Relaxed structures from a DFT study of these cases:
- a Si dangling bond (backed by two C and one O) with added H near the interface of SiO2 on 3C-SiC(001)
- a Si dangling bond (backed by two C and one O) near the interface of SiO2 on 3C-SiC(001)

They can include metastable forms and reference structures, such as a clean host or a free molecule. Learned potentials proposed many of the starting structures, and made any amorphous part.

A periodic cell (C78H5O73Si115, charge +1), relaxed in r2SCAN:
271
Lattice="11.1075 0 0 0 11.1075 0 -0.1106 0.0159 25.7535" pbc="T T T"
O 9.477 7.995 0.01
O 4.953 9.201 0.014
Si 0.579 4.375 0.49
Si 7.902 4.892 0.544
Si 3.506 5.714 0.474
Si 5.777 7.926 0.591
Si 8.615 9.25 0.589
Si 6.675 1.004 0.747
Si 2.722 1.569 0.656
Si 10.998 0.105 0.811
Si 9.395 2.44 0.813
Si 5.167 3.363 0.82
Si 10.242 6.854 0.826
Si 1.498 8.865 0.753
Si 4.199 10.296 0.89
C 2.079 5.063 1.559
C 4.611 6.843 1.606
C 6.481 4.299 1.731
C 7.206 8.567 1.664
C 1.277 0.941 1.76
C 8.052 1.683 1.847
C 3.832 2.527 1.819
C 10.653 3.427 1.769
C 8.93 5.937 1.761
C 0.411 7.759 1.808
C 9.716 10.262 1.776
C 5.511 0.048 1.874
C 2.88 9.452 1.866
Si 2.928 3.84 2.789
Si 5.536 5.588 2.754
Si 1.278 6.403 2.771
Si 8.041 7.253 2.787
Si 3.762 8.099 2.809
Si 6.385 9.836 2.849
Si 8.887 0.407 2.894
Si 4.664 1.301 2.944
Si 0.427 2.192 2.857
Si 7.259 3.017 2.888
Si 9.795 4.694 2.865
Si 10.608 8.999 2.883
Si 2.077 10.746 2.915
C 10.223 1.297 3.932
C 4.232 4.721 3.872
C -0.016 5.567 3.91
C 6.773 6.434 3.905
C 2.524 7.239 3.917
C 9.323 8.11 3.923
C 5.075 8.965 3.912
C 3.37 0.456 4.008
C 5.955 2.173 3.983
C 1.686 3.026 3.962
C 8.526 3.86 3.976
C 0.786 9.865 3.965
C 7.633 10.665 3.988
Si 11.056 0.028 5.043
Si 6.794 0.865 5.045
Si 9.38 2.573 5.03
Si 5.08 3.457 5.013
Si 0.82 4.298 5.026
Si 7.648 5.162 5.006
Si 3.381 5.982 4.999
Si 10.213 6.843 5
Si 5.926 7.698 5.009
Si 1.66 8.546 5.004
Si 8.492 9.386 5.039
Si 4.225 10.251 5.033
Si 2.521 1.741 5.062
C 1.234 0.88 6.141
C 8.091 1.713 6.116
C 10.648 3.436 6.131
C 6.361 4.312 6.1
C 2.098 5.145 6.114
C 8.931 5.997 6.113
C 4.645 6.848 6.105
C 0.38 7.7 6.099
C 7.208 8.537 6.126
C 2.938 9.403 6.116
C 9.78 10.255 6.118
C 5.512 0.015 6.152
C 3.82 2.595 6.154
Si 7.261 3.038 7.134
Si 8.943 0.427 7.198
Si 4.624 1.274 7.223
Si 0.382 2.153 7.226
Si 2.928 3.871 7.211
Si 9.788 4.719 7.209
Si 5.503 5.585 7.19
Si 1.232 6.426 7.196
Si 8.078 7.269 7.213
Si 3.784 8.123 7.2
Si 10.643 8.979 7.198
Si 6.362 9.811 7.212
Si 2.077 10.689 7.211
C 3.358 0.443 8.324
C 10.204 1.274 8.303
C 5.986 2.188 8.284
C 1.661 3.015 8.32
C 8.496 3.846 8.293
C 4.198 4.753 8.279
C 11.069 5.574 8.305
C 6.779 6.411 8.292
C 2.49 7.295 8.293
C 9.379 8.122 8.301
C 5.066 8.974 8.302
C 0.797 9.838 8.306
C 7.681 10.648 8.282
H 6.531 2.511 9.195
Si 6.869 0.728 9.408
Si 2.493 1.732 9.413
Si 9.356 2.548 9.38
Si 4.988 3.529 9.396
Si 0.801 4.297 9.408
Si 7.631 5.132 9.373
Si 3.328 6.026 9.379
Si 10.227 6.853 9.408
Si 5.925 7.688 9.38
Si 1.635 8.563 9.406
Si 8.546 9.384 9.407
Si 4.202 10.246 9.393
Si 11.046 11.103 9.411
C 5.523 0.008 10.422
C 8.922 5.974 10.435
C 7.246 8.525 10.437
C 1.194 0.866 10.492
C 8.089 1.672 10.489
C 3.807 2.612 10.468
C 10.616 3.403 10.468
C 6.339 4.255 10.473
C 2.07 5.189 10.495
C 4.611 6.846 10.457
C 0.383 7.732 10.546
C 2.901 9.409 10.501
C 9.796 10.251 10.557
Si 4.695 1.307 11.511
Si 9.744 4.684 11.513
Si 5.465 5.574 11.538
Si 8.092 7.236 11.534
Si 6.389 9.809 11.479
Si 0.354 2.146 11.597
Si 7.225 2.944 11.584
Si 2.939 3.927 11.564
Si 3.758 8.112 11.572
Si 2.051 10.719 11.585
Si 8.948 0.418 11.677
Si 1.212 6.451 11.653
Si 10.646 8.984 11.71
C 3.4 0.485 12.531
C 6.767 6.408 12.547
C 5.096 8.995 12.508
C 1.692 3.018 12.573
C 8.465 3.84 12.622
C 10.989 5.531 12.595
C 7.625 10.605 12.636
C 5.976 2.087 12.696
C 4.201 4.764 12.702
C 9.351 8.033 12.741
C 10.179 1.33 12.844
C 2.494 7.288 12.838
C 0.801 9.92 12.836
Si 4.244 10.285 13.522
Si 2.667 1.819 13.614
Si 0.776 4.258 13.607
Si 7.485 5.072 13.63
Si 5.983 7.75 13.556
Si 6.635 0.613 13.745
Si 5.08 3.429 13.679
Si 9.96 6.55 13.782
Si 8.367 9.264 13.766
Si 9.417 2.794 13.86
Si 3.602 6.143 13.921
Si 1.854 8.766 13.887
Si 0.194 0.269 13.982
O 3.855 2.62 14.443
O 6.277 4.278 14.443
O 4.874 7.028 14.439
O 3.174 9.541 14.438
O 5.326 11.034 14.429
O 1.551 1.056 14.489
O 10.741 3.508 14.46
H 1.711 4.88 14.499
O 8.635 5.843 14.464
O 7.095 8.495 14.474
H 9.224 9.762 14.827
O 7.541 0.605 15.074
O 10.881 6.573 15.097
O 8.541 2.796 15.243
O 1.163 8.595 15.332
O 3.188 5.736 15.435
O 10.654 0.062 15.467
Si 7.888 1.671 16.225
Si 0.432 7.494 16.233
Si 10.555 0.751 16.946
Si 2.635 5.575 16.941
O 6.554 2.049 17.035
O 0.198 2.179 16.967
O 2.066 4.068 16.953
H 5.873 9.596 16.994
O 10.421 8.175 17.131
O 8.983 1.053 17.213
O 1.431 6.639 17.157
Si 1.158 3.102 17.868
O 5.695 4.263 17.959
O 5.922 9.573 17.952
O 3.689 5.86 18.125
O -0.028 10.899 18.128
O 6.08 6.912 18.195
Si 6.066 2.758 18.414
O 8.235 8.338 18.412
O 2.143 2.053 18.602
Si 5.211 5.64 18.65
Si 9.749 7.869 18.568
Si 6.656 8.341 18.697
O 0.31 4.072 18.85
O 9.806 6.272 18.856
O 4.781 2.027 19.119
O 7.364 2.801 19.379
Si 10.612 10.444 19.617
Si 3.276 2.178 19.74
Si 10.526 5.102 19.719
O 10.537 8.809 19.65
O 9.107 10.971 19.864
O 5.426 5.476 20.243
O 3.118 3.664 20.334
O 6.446 8.553 20.292
O 9.426 4.169 20.453
O 0.448 0.041 20.725
Si 8.158 3.201 20.734
O 0.345 5.956 20.737
O 6.67 0.017 20.873
O 2.844 1.181 20.945
O 2.034 8.245 20.87
O 4.305 9.751 21.115
Si 8.257 0.269 21.166
Si 5.907 9.731 21.264
Si 1.51 6.8 21.439
O 8.572 1.826 21.485
O 2.86 5.915 21.451
O 7.15 3.995 21.693
Si 5.894 4.986 21.711
Si 1.583 0.543 21.767
Si 3.168 4.379 21.776
Si 3.015 9.131 21.854
O 4.647 4.215 22.391
O 8.716 10.392 22.396
O 2.159 10.339 22.501
O 6.303 6.245 22.6
O 2.079 3.839 22.815
O 6.325 9.483 22.822
O 0.991 1.541 22.926
O 1.115 7.037 23.008
O 3.475 8.165 23.075
O 8.206 7.806 23.329
Si 7.865 9.396 23.357
Si 1.445 2.805 23.855
Si 7.114 6.734 23.882
Si 2.384 7.365 23.962
O 2.956 6.068 24.699
O 0.378 3.569 24.816
O 7.728 5.589 24.826
O 6.059 7.345 24.923
O 8.087 9.878 24.89
O 2.474 2.41 25.033
O 2.022 8.231 25.23
H 7.056 0.239 25.406
O 3.336 0.289 25.745
O 10.063 1.268 25.738
O 5.774 2.225 25.712
O 8.517 3.563 25.706
O 4.352 4.517 25.717
O 10.895 5.77 25.691
O 0.536 10.068 25.748

A periodic cell (C78H5O73Si115, net moment 1 μB), relaxed in r2SCAN:
271
Lattice="11.1075 0 0 0 11.1075 0 -0.1106 0.0159 25.7535" pbc="T T T"
O 3.445 0.272 -0.001
O 9.47 7.993 0.013
O 4.946 9.2 0.019
O 0.641 10.056 0
Si 0.576 4.378 0.5
Si 3.508 5.712 0.487
Si 7.897 4.889 0.555
Si 5.774 7.929 0.604
Si 8.612 9.249 0.601
Si 2.719 1.566 0.67
Si 10.993 0.107 0.822
Si 6.671 1.004 0.758
Si 9.391 2.439 0.824
Si 5.163 3.36 0.831
Si 10.237 6.854 0.835
Si 1.492 8.867 0.762
Si 4.196 10.296 0.901
C 2.076 5.063 1.563
C 4.61 6.841 1.612
C 6.477 4.297 1.737
C 7.203 8.568 1.672
C 1.273 0.941 1.767
C 3.829 2.526 1.827
C 10.65 3.428 1.773
C 8.925 5.936 1.765
C 0.406 7.76 1.813
C 9.711 10.262 1.782
C 5.508 0.048 1.881
C 8.048 1.682 1.854
C 2.876 9.451 1.87
Si 2.925 3.839 2.8
Si 5.534 5.585 2.767
Si 1.275 6.403 2.78
Si 8.037 7.251 2.798
Si 3.759 8.099 2.818
Si 8.883 0.407 2.906
Si 0.422 2.192 2.866
Si 7.254 3.015 2.9
Si 9.79 4.693 2.875
Si 10.603 8.999 2.893
Si 6.382 9.838 2.861
Si 2.074 10.745 2.926
Si 4.662 1.3 2.957
C 10.218 1.298 3.937
C 4.23 4.72 3.878
C 11.088 5.568 3.913
C 6.77 6.432 3.912
C 2.52 7.239 3.919
C 9.32 8.108 3.926
C 5.071 8.964 3.915
C 3.367 0.456 4.014
C 5.951 2.173 3.99
C 1.681 3.026 3.965
C 8.522 3.858 3.982
C 0.782 9.865 3.969
C 7.629 10.666 3.997
Si 9.375 2.571 5.043
Si 5.079 3.454 5.028
Si 0.817 4.298 5.032
Si 7.643 5.157 5.019
Si 3.376 5.983 5.006
Si 10.208 6.842 5.008
Si 5.923 7.698 5.017
Si 1.658 8.546 5.012
Si 8.491 9.384 5.047
Si 4.224 10.25 5.042
Si 11.052 0.028 5.05
Si 6.788 0.868 5.061
Si 2.516 1.743 5.071
C 1.23 0.879 6.143
C 8.086 1.713 6.128
C 10.646 3.437 6.133
C 6.357 4.309 6.111
C 2.093 5.147 6.113
C 8.93 5.993 6.115
C 4.641 6.849 6.106
C 0.377 7.699 6.101
C 7.207 8.535 6.127
C 2.933 9.405 6.117
C 9.779 10.253 6.118
C 5.508 0.01 6.154
C 3.811 2.596 6.156
Si 8.947 0.425 7.199
Si 4.629 1.278 7.231
Si 0.38 2.154 7.227
Si 7.25 3.032 7.163
Si 2.919 3.872 7.209
Si 9.786 4.718 7.213
Si 5.503 5.587 7.191
Si 1.233 6.427 7.197
Si 8.078 7.267 7.213
Si 3.78 8.126 7.2
Si 10.638 8.977 7.199
Si 6.357 9.809 7.211
Si 2.074 10.689 7.214
C 3.353 0.443 8.322
C 10.204 1.275 8.302
C 5.976 2.178 8.28
C 1.658 3.015 8.318
C 8.498 3.847 8.298
C 4.186 4.766 8.271
C 11.069 5.575 8.304
C 6.778 6.413 8.291
C 2.486 7.301 8.291
C 9.38 8.116 8.299
C 5.065 8.973 8.299
C 0.793 9.837 8.304
C 7.69 10.634 8.275
H 6.342 2.398 9.32
Si 6.882 0.717 9.392
Si 2.491 1.735 9.406
Si 9.357 2.548 9.377
Si 4.986 3.554 9.382
Si 0.802 4.297 9.402
Si 7.628 5.132 9.368
Si 3.318 6.034 9.373
Si 10.226 6.852 9.403
Si 5.924 7.689 9.374
Si 1.635 8.566 9.401
Si 8.553 9.378 9.402
Si 4.204 10.248 9.385
Si 11.042 11.104 9.406
C 5.529 0.007 10.412
C 8.922 5.973 10.43
C 4.608 6.847 10.45
C 7.247 8.526 10.432
C 1.193 0.867 10.486
C 8.094 1.666 10.483
C 3.809 2.62 10.456
C 10.618 3.405 10.464
C 6.337 4.263 10.467
C 2.068 5.192 10.491
C 0.383 7.733 10.542
C 2.9 9.412 10.495
C 9.797 10.248 10.554
Si 4.703 1.311 11.491
Si 9.744 4.685 11.503
Si 5.465 5.577 11.525
Si 8.093 7.236 11.523
Si 6.387 9.811 11.467
Si 0.355 2.148 11.585
Si 7.222 2.942 11.563
Si 2.938 3.928 11.55
Si 1.214 6.453 11.644
Si 3.758 8.115 11.559
Si 2.054 10.721 11.572
Si 8.951 0.416 11.666
Si 10.644 8.984 11.701
C 3.403 0.49 12.516
C 6.766 6.41 12.539
C 5.096 8.995 12.499
C 1.694 3.019 12.565
C 8.464 3.838 12.611
C 10.989 5.534 12.59
C 7.626 10.606 12.628
C 5.978 2.088 12.685
C 4.202 4.765 12.691
C 9.35 8.032 12.735
C 10.18 1.33 12.839
C 2.496 7.29 12.833
C 0.803 9.92 12.83
Si 5.983 7.752 13.544
Si 4.245 10.289 13.505
Si 2.67 1.82 13.598
Si 0.777 4.258 13.594
Si 7.482 5.071 13.614
Si 6.632 0.614 13.728
Si 5.082 3.429 13.662
Si 9.42 2.796 13.843
Si 9.954 6.549 13.77
Si 8.366 9.265 13.752
Si 3.606 6.143 13.904
Si 1.861 8.768 13.874
Si 0.2 0.27 13.966
O 3.857 2.621 14.432
O 6.277 4.276 14.435
O 4.875 7.03 14.433
O 3.175 9.55 14.43
O 5.326 11.035 14.421
O 1.556 1.058 14.48
O 10.742 3.509 14.452
H 1.704 4.88 14.495
O 8.631 5.838 14.456
O 7.094 8.496 14.466
H 9.217 9.761 14.82
O 7.532 0.608 15.067
O 10.862 6.578 15.099
O 8.55 2.797 15.237
O 1.178 8.585 15.327
O 3.199 5.729 15.425
O 10.666 0.058 15.46
Si 7.892 1.673 16.209
Si 0.439 7.488 16.222
Si 10.558 0.75 16.931
Si 2.646 5.571 16.925
O 6.566 2.051 17.039
O 0.205 2.177 16.964
O 2.091 4.058 16.956
H 5.902 9.601 16.979
O 1.433 6.623 17.146
O 10.447 8.176 17.141
O 8.987 1.053 17.201
Si 1.169 3.098 17.859
O 5.939 9.574 17.938
O 5.707 4.267 17.963
O 3.699 5.864 18.116
O -0.031 10.905 18.125
O 6.092 6.915 18.195
Si 6.077 2.76 18.412
O 8.249 8.339 18.413
O 2.147 2.048 18.605
Si 5.218 5.645 18.646
Si 9.765 7.873 18.571
Si 6.669 8.345 18.69
O 0.32 4.075 18.837
O 9.816 6.277 18.87
O 4.787 2.033 19.119
O 7.369 2.803 19.385
Si 10.614 10.454 19.615
Si 3.281 2.18 19.739
Si 10.543 5.099 19.715
O 10.541 8.819 19.657
O 9.11 10.981 19.87
O 5.432 5.485 20.241
O 3.117 3.666 20.334
O 6.452 8.561 20.284
O 9.447 4.159 20.449
O 0.453 0.054 20.72
Si 8.169 3.205 20.735
O 0.369 5.943 20.735
O 6.671 0.021 20.877
O 2.854 1.184 20.947
O 2.044 8.24 20.872
O 4.308 9.749 21.117
Si 8.258 0.272 21.174
Si 5.911 9.732 21.265
Si 1.527 6.793 21.444
O 8.569 1.83 21.494
O 2.88 5.913 21.46
O 7.174 4.021 21.688
Si 5.904 4.995 21.709
Si 1.588 0.551 21.766
Si 3.18 4.373 21.78
Si 3.018 9.131 21.858
O 4.665 4.2 22.378
O 8.715 10.39 22.4
O 2.158 10.342 22.495
O 6.292 6.251 22.608
O 2.096 3.837 22.823
O 6.327 9.482 22.82
O 0.995 1.55 22.921
O 1.124 7.028 23.009
O 3.474 8.171 23.082
O 8.203 7.802 23.328
Si 7.866 9.393 23.366
Si 1.45 2.808 23.865
Si 7.109 6.734 23.893
Si 2.385 7.368 23.973
O 2.968 6.078 24.708
O 0.383 3.578 24.815
O 7.714 5.581 24.829
O 6.062 7.359 24.929
O 8.086 9.875 24.894
O 2.473 2.401 25.038
O 2.002 8.238 25.226
H 7.051 0.242 25.415
O 10.061 1.27 25.742
O 5.771 2.224 25.718
O 8.514 3.562 25.71
O 4.347 4.512 25.721
O 10.889 5.771 25.696

A periodic cell (C78H5O73Si115, charge +1), relaxed in r2SCAN:
271
Lattice="11.1075 0 0 0 11.1075 0 -0.1106 0.0159 25.7535" pbc="T T T"
O 9.467 7.995 0.003
O 4.944 9.203 0.008
Si 0.57 4.378 0.483
Si 7.892 4.892 0.539
Si 3.501 5.714 0.47
Si 5.77 7.93 0.585
Si 8.609 9.252 0.586
Si 6.666 1.005 0.741
Si 2.714 1.571 0.653
Si 1.488 8.867 0.745
Si 10.988 0.107 0.803
Si 9.384 2.441 0.805
Si 5.159 3.364 0.816
Si 10.233 6.854 0.82
Si 4.19 10.298 0.885
C 2.07 5.065 1.551
C 4.604 6.844 1.598
C 6.473 4.301 1.726
C 7.199 8.568 1.658
C 1.266 0.943 1.752
C 8.043 1.684 1.839
C 3.824 2.529 1.815
C 10.642 3.429 1.759
C 8.92 5.938 1.754
C 0.402 7.761 1.801
C 9.708 10.264 1.77
C 5.502 0.05 1.868
C 2.87 9.452 1.857
Si 0.413 2.194 2.849
Si 2.919 3.842 2.783
Si 5.529 5.589 2.75
Si 1.269 6.405 2.763
Si 8.032 7.253 2.784
Si 3.754 8.099 2.8
Si 6.378 9.838 2.843
Si 8.879 0.409 2.888
Si 4.656 1.302 2.94
Si 7.25 3.017 2.884
Si 9.784 4.695 2.859
Si 10.599 9.001 2.877
Si 2.066 10.747 2.907
C 10.211 1.3 3.928
C 1.671 3.029 3.949
C 4.225 4.725 3.864
C 11.08 5.57 3.901
C 6.767 6.433 3.904
C 2.514 7.242 3.908
C 9.315 8.112 3.918
C 5.066 8.963 3.9
C 3.359 0.456 3.997
C 5.947 2.175 3.977
C 8.518 3.861 3.972
C 0.776 9.868 3.959
C 7.627 10.668 3.98
Si 11.046 0.031 5.038
Si 6.787 0.866 5.041
Si 2.51 1.745 5.047
Si 9.364 2.573 5.033
Si 5.07 3.459 5.008
Si 0.808 4.301 5.014
Si 7.637 5.154 5.009
Si 3.373 5.985 4.989
Si 10.203 6.844 4.994
Si 5.92 7.702 5.002
Si 1.651 8.55 4.996
Si 8.485 9.391 5.034
Si 4.219 10.25 5.019
C 5.5 0.006 6.123
C 1.226 0.882 6.132
C 8.078 1.717 6.121
C 3.796 2.597 6.123
C 10.641 3.436 6.127
C 6.354 4.304 6.106
C 2.083 5.151 6.099
C 8.924 5.997 6.112
C 4.64 6.853 6.097
C 0.37 7.703 6.093
C 7.202 8.545 6.123
C 2.93 9.405 6.105
C 9.771 10.259 6.117
Si 8.927 0.432 7.198
Si 4.646 1.295 7.197
Si 0.379 2.154 7.219
Si 7.215 3.009 7.18
Si 2.92 3.873 7.184
Si 9.781 4.716 7.203
Si 5.492 5.581 7.177
Si 1.227 6.43 7.183
Si 8.072 7.276 7.203
Si 3.781 8.13 7.188
Si 10.636 8.983 7.191
Si 6.36 9.834 7.205
Si 2.077 10.694 7.2
C 3.357 0.447 8.303
C 10.202 1.277 8.302
C 5.945 2.158 8.283
C 1.663 3.016 8.312
C 8.493 3.84 8.299
C 4.184 4.745 8.252
C 11.066 5.576 8.301
C 6.773 6.415 8.287
C 2.487 7.297 8.282
C 9.37 8.13 8.3
C 5.064 8.987 8.291
C 0.795 9.84 8.298
C 7.661 10.686 8.297
Si 5.019 3.452 9.284
Si 7.654 5.143 9.348
Si 6.806 0.859 9.358
Si 2.509 1.732 9.399
Si 9.368 2.556 9.377
Si 0.81 4.299 9.394
Si 3.33 6.02 9.354
Si 10.229 6.859 9.398
Si 5.922 7.706 9.364
Si 1.639 8.568 9.393
Si 8.53 9.409 9.391
Si 4.207 10.266 9.379
Si 11.054 11.107 9.401
C 5.535 0.016 10.421
C 6.223 4.414 10.352
C 8.927 5.97 10.438
C 4.585 6.892 10.438
C 7.247 8.531 10.433
C 1.203 0.872 10.488
C 8.127 1.648 10.495
C 3.835 2.615 10.463
C 10.63 3.403 10.467
C 2.081 5.187 10.487
C 0.392 7.729 10.539
C 2.898 9.428 10.493
C 9.812 10.239 10.551
H 6.256 3.62 11.117
Si 4.703 1.292 11.496
Si 2.959 3.92 11.541
Si 9.77 4.684 11.502
Si 5.419 5.654 11.519
Si 8.096 7.242 11.522
Si 6.392 9.82 11.465
Si 0.374 2.149 11.591
Si 1.226 6.449 11.639
Si 3.75 8.14 11.559
Si 2.059 10.727 11.578
Si 8.987 0.371 11.685
Si 10.66 8.975 11.701
Si 7.458 2.669 11.809
C 3.413 0.488 12.538
C 6.767 6.408 12.534
C 5.102 9.001 12.503
C 1.711 3.02 12.569
C 11.002 5.528 12.591
C 7.64 10.59 12.649
C 6.003 2.048 12.74
C 8.513 3.837 12.663
C 4.219 4.765 12.689
C 9.363 8.026 12.733
C 2.5 7.288 12.832
C 0.812 9.919 12.832
C 10.203 1.328 12.858
Si 5.987 7.756 13.549
Si 4.244 10.278 13.525
Si 2.679 1.82 13.61
Si 0.806 4.267 13.597
Si 7.483 5.082 13.627
Si 5.098 3.438 13.683
Si 6.646 0.553 13.793
Si 9.974 6.548 13.774
Si 8.385 9.243 13.768
Si 9.482 2.786 13.912
Si 3.608 6.143 13.917
Si 1.856 8.759 13.881
Si 0.219 0.258 13.988
O 3.874 2.624 14.433
O 6.295 4.278 14.449
O 8.64 5.848 14.449
O 4.881 7.029 14.431
O 3.173 9.533 14.439
O 1.57 1.057 14.493
O 10.794 3.52 14.493
H 1.747 4.913 14.464
O 7.105 8.484 14.472
O 5.326 11 14.462
H 9.239 9.739 14.833
O 7.554 0.574 15.113
O 10.884 6.562 15.096
O 8.578 2.765 15.267
O 1.157 8.588 15.322
O 3.214 5.728 15.436
O 10.671 0.052 15.47
Si 0.436 7.486 16.231
Si 7.911 1.648 16.255
O 2.068 4.061 16.937
Si 2.645 5.566 16.937
Si 10.579 0.731 16.956
O 6.576 2.043 17.049
O 0.213 2.162 16.969
H 5.871 9.577 16.984
O 1.445 6.634 17.147
O 10.429 8.164 17.134
O 9.008 1.029 17.236
Si 1.171 3.095 17.863
O 5.709 4.261 17.948
O 5.938 9.572 17.941
O 3.695 5.844 18.127
O -0.001 10.877 18.133
O 6.077 6.913 18.19
Si 6.082 2.762 18.423
O 8.242 8.326 18.41
O 2.165 2.053 18.594
Si 5.22 5.634 18.647
Si 9.755 7.858 18.572
Si 6.662 8.338 18.694
O 0.318 4.065 18.839
O 9.812 6.261 18.857
O 4.796 2.034 19.127
O 7.38 2.814 19.384
Si 10.626 10.431 19.623
Si 3.287 2.18 19.743
Si 10.543 5.095 19.718
O 10.543 8.797 19.655
O 9.124 10.967 19.861
O 5.444 5.462 20.236
O 3.119 3.668 20.331
O 6.451 8.553 20.286
O 9.45 4.163 20.462
O 0.461 0.034 20.726
Si 8.175 3.203 20.743
O 0.373 5.952 20.72
O 6.683 0.017 20.862
O 2.852 1.183 20.944
O 2.05 8.248 20.863
O 4.313 9.756 21.11
Si 8.269 0.265 21.163
Si 5.915 9.735 21.259
Si 1.53 6.801 21.431
O 8.584 1.822 21.484
O 2.881 5.918 21.451
O 7.17 4 21.701
Si 5.906 4.982 21.711
Si 1.593 0.545 21.769
Si 3.177 4.379 21.776
Si 3.026 9.134 21.852
O 4.658 4.202 22.383
O 8.725 10.386 22.391
O 2.171 10.342 22.501
O 6.298 6.248 22.595
O 2.085 3.843 22.812
O 6.33 9.49 22.816
O 0.995 1.546 22.919
O 1.122 7.038 22.995
O 3.482 8.168 23.073
O 8.204 7.806 23.322
Si 7.869 9.397 23.355
Si 1.445 2.81 23.852
Si 7.109 6.738 23.878
Si 2.385 7.369 23.957
O 2.956 6.073 24.693
O 0.373 3.574 24.806
O 7.716 5.59 24.82
O 6.055 7.356 24.914
O 8.087 9.882 24.885
O 2.471 2.414 25.03
O 2.01 8.236 25.218
H 7.044 0.239 25.399
O 3.327 0.291 25.739
O 10.054 1.27 25.728
O 5.765 2.226 25.706
O 8.506 3.564 25.696
O 4.344 4.517 25.71
O 10.885 5.772 25.683
O 0.526 10.07 25.739
